DFT results

compound & symmetry & method & magnetic moment [μ_B/atom] \\
\hline
Ba2CaIrO6 & Fm-3m & DFT-HSE06 & 0.00 \\